Formula; Space group; System; Theory; Remark; Smallest-magnitude principal value of the ⁶⁹Ga hyperfine tensor [MHz]; ⁶⁹Ga A-tensor eigenvalue of intermediate magnitude [MHz]; ⁶⁹Ga principal hyperfine coupling constant (largest in magnitude) [MHz]
wurtzite GaN; P6_3mc, hexagonal; Ga-on-N antisite (GaN), charge +2, spin 1, about C3v symmetry, nucleus: Ga with 4 N at 1.92 to 1.95 Å, 5.01 Å from the atom with the most spin, mean of 6 alike; HSE06; the isotropic part lacks core polarization; 11.5; 12.0; 17.2
cubic GaP; -; O atom occupying a P lattice site (OP), charge 0, spin 1/2, about C3v symmetry, nucleus: Ga with 1 O at 2.00 Å and 3 P at 2.36 to 2.40 Å, 3.74 Å from the atom with the most spin, mean of 3 alike; HSE06; the isotropic part lacks core polarization; 46.6; 47.9; 64.3
zinc-blende GaAs; F-43m; N on As's site next to a vacancy of As, charge 0, spin 1/2, about C1 symmetry, nucleus: Ga with 3 As at 2.49 to 2.60 Å and 1 Ga at 2.90 Å, 4.12 Å from the atom with the most spin; HSE06; "this charge is never the stable one; the isotropic part lacks core polarization"; 296; 298; 319
β-Ga2O3; C2/m, monoclinic; C atom occupying an O lattice site (CO), charge +3, spin 1/2, on the O site with 3 Ga at a mean 1.91 Å, about C1 symmetry, nucleus: Ga with 5 O at 1.90 to 2.01 Å, 3.41 Å from the atom with the most spin; HSE06; "this charge is never the stable one; the isotropic part lacks core polarization"; 15.3; 15.6; 20.4
InGaZnO4; P2/m, monoclinic; Mg–O complex (Mg_Zn–O_i), Ga and Zn ordered in rows, charge +1, spin 1/2, about Cs symmetry, nucleus: Ga with 5 O at 1.86 to 2.21 Å, 3.57 Å from the atom with the most spin, mean of 2 alike; HSE06; the isotropic part lacks core polarization; -3.77; -4.70; -4.73